First-principles data

At the r²SCAN level, CuSrSb in P4/nmm, #129 shows a cell length a of 4.633 Å, a lattice constant c of 7.175 Å, a density of 5.886 g/cm^3, a mean nearest-neighbour distance of 2.899 Å and a mean Sb–neighbor distance (4 nearest neighbors) of 2.757 Å.

At the r2SCAN+rVV10 level, a neutral Al vacancy in MoCuAl2 in Cmmm (32-atom cell, from the pure elements) shows a formation enthalpy of 2.8 eV.

At the BEEF-vdW level, CuSr in Pnma, #62 shows a N(E) within ~0.4 eV of E$_F$ of 0.565 states/eV per atom.

According to GGA-PBEsol, the (0 0 1) surface plane of In$_2$RhLa in Cmcm, #63 (d$_{slab}$ = 11.9 Å) has a vacuum work function of 4.0 eV.

At the r²SCAN level, Zn$_2$AgPd$_8$ in Immm, #71 shows a cell length a of 4.057 Å, a unit-cell edge length b of 6.909 Å, a lattice constant c of 11.96 Å, a density of 10.80 g/cm^3, a mean nearest-neighbour distance of 2.627 Å and a minimum atomic pair distance r$_{min}$ of 2.562 Å.

At the BEEF-vdW level, Bi$_3$In$_4$SbS$_8$ in R$\bar{3}$m, #166 (remark: doubtful: it includes the strain energy of another functional's geometry) shows an energy relative to the composition-weighted average of InBiS$_2$ and InSbS$_2$ in their R$\bar{3}$m forms of -0.494 meV atom⁻¹.

According to PBEsol+D3(BJ), the (1 0 0) surface plane of Sn$_2$Ga$_2$In$_3$ in C2/m, #12 (d$_{slab}$ = 15.3 Å) has a calculated band gap E$_g$ of 0.0 eV.

According to r²SCAN, the (100) surface of In2Sn5 in Immm (8.5 Å film) has a mean nearest-neighbour distance of 3.038 Å, a film thickness t from the outermost nuclear positions of 7.617 Å and a minimum atomic pair distance r$_{min}$ of 2.891 Å.

At the GGA-PBEsol level, Au3Ag2CuIn2 in Cm (remark: without LO-TO splitting) shows a highest phonon wavenumber at q = 0 (without LO–TO splitting) of 192 cm^-1.

According to PBEsol+D3(BJ), a 2D sheet of BiSb$_2$GaTe$_6$ in Cm, #8 (1-layer slab) has a valence band maximum below the vacuum level of 4.9 eV.

According to PET-OMat-S (machine-learned potential), the (0001) surface of Pt3Al2 in P63/mmc (13.0 Å film) has a surface energy of 0.8 J/m^2.

At the r²SCAN level, Co substituting for Sn in kesterite-type SnZnCu$_2$S$_4$ (on 1 of 5 sublattice sites) shows a net μ$_{spin}$ per cell of 1.048 Bohr magnetons and a highest spin magnetic moment among all atomic sites of 2.081 Bohr magnetons.

According to r2SCAN+SOC, a neutral Sn-on-Zr antisite (next to 3 C) in Sn$_2$Zr$_4$CN in P$\bar{3}$m1, #164 (32-atom host supercell) has a N(E) within ~0.4 eV of E$_F$ of 0.405 states/eV per atom.

At the SCAN+rVV10 level, the (10-10) surface of Mg6AuBi2 in P-62m (6.6 Å film) (remark: doubtful) shows a N(E) within ~0.2 eV of E$_F$ of 0.189 states/eV per atom.

At the rev-vdW-DF2 level, Ga substituting for Cd (site 1 of 3) in ZnHgCd$_3$S$_5$ in P1, #1 (on 1 of 9 sublattice sites) (remark: doubtful: it includes the strain energy of another functional's geometry) shows an energy of substitution of 0.4 eV.

At the LDA level, a neutral Pt-on-Pu antisite in C15 Pt$_2$Pu (24-atom host supercell) shows a N(E) within ~0.4 eV of E$_F$ of 2.181 states/eV per atom, a DOS spin polarization near E$_F$ of 77.14 %, a net μ$_{spin}$ per cell of 34.85 Bohr magnetons and a highest spin magnetic moment among all atomic sites of 4.881 Bohr magnetons.

According to GGA-PBEsol, the (1 0 1) surface plane of Co$_5$Mn in P4/mmm, #123 (d$_{slab}$ = 9.5 Å) (remark: doubtful) has a surface energy of 3.0 J/m^2.

According to GGA-PBEsol, a (11$\bar{2}$0)-cut slab of HfLa$_2$MgO$_6$ (≈11 Å thick, O → Se substitution at the outermost O sites) has a mean nearest-neighbour distance of 2.147 Å, a thickness between the outermost atoms of 12.19 Å and a distance from a substituent to the closest unsubstituted atom of the slab of 2.570 Å.

At the HSE level, a neutral vacant Mn site (next to 7 Co and 1 Ni) in NiCo$_5$Mn$_6$ in Immm, #71 (24-atom host supercell) shows a highest spin magnetic moment among all atomic sites of 3.695 Bohr magnetons.

At the r²SCAN level, a neutral B interstitial in V2Al in I4/mmm (27-atom cell) shows a N(E) within ~0.4 eV of E$_F$ of 0.801 states/eV per atom.

According to LDA, MgSnAt4 in C2/m has an enthalpy of formation of -0.8 eV atom⁻¹.

At the HSEsol level, Al$_3$RuHf$_2$ in R$\bar{3}$m, #166 shows a N(E) within ~0.4 eV of E$_F$ of 0.548 states/eV per atom.

According to GGA-PBEsol, O substituting for F (3-fold site) in CrNa$_2$F$_4$ in P2$_1$/c, #14 (on 1 of 16 sublattice sites) has a net μ$_{spin}$ per cell of 15 Bohr magnetons and a highest spin magnetic moment among all atomic sites of 3.173 Bohr magnetons.

According to r²SCAN, the (100) surface of Au4Ag7Sb in C2/m (13.0 Å film) has a calculated band gap E$_g$ of 0.0 eV.